Computed values

When a neutral Nb monovacancy (V_Nb) (4-fold site) in BaNb5O8 in P4/m, no. 83 (28-atom supercell, elemental reference states) is calculated with SevenNet-l3i5 (machine-learned potential), the E_f is 3.70 eV.
We ran MACE-MPA-0 (machine-learned potential) on a neutral O monovacancy (V_O) in fluorite plutonium dioxide (24-atom supercell, Pu-rich conditions) and found that its E_f is -1.31 eV.